Computed values

Calculations on Au_{Pd} in merenskyite (palladium ditelluride) (substituted fraction x = 1/9) with rev-vdW-DF2 yield a density of electronic states g(E) within roughly 0.4 eV on either side of the Fermi level of 0.505 states/eV per atom.
Calculations on the (100) surface of TeSe₅ (space group #5) (film 15.8 angstroms in thickness) with r²SCAN (remark: doubtful: it includes the strain energy of another functional's geometry) yield a surface energy of 0.24 J m-2.
With r²SCAN, we obtain for neutral Ag_{Hf} in HfCo₄Ag (space group #216) (24-atom host supercell) a density of electronic states g(E) within roughly 0.4 eV on either side of the Fermi level of 0.845 states/eV per atom, a spin polarisation near the Fermi level of -57.50 %, a M_tot per cell of 25.26 Bohr magnetons and a maximum local spin moment of 1.829 Bohr magnetons.
Calculations on BaMg2PtSi (space group I4mm) with optB88-vdW yield a density of electronic states g(E) within roughly 0.4 eV on either side of the Fermi level of 0.435 states/eV per atom.